Calculated properties

4H-silicon carbide, substitutional nickel on the silicon site (Ni_Si), 4H structure, Si h-site, defect charge 0, spin state S = 1, approximate point group Cs / DFT-HSE06 / net spin on all the C atoms 0.52 electrons / net spin on all the Ni atoms 1.34 electrons / net spin on all the Si atoms 0.14 electrons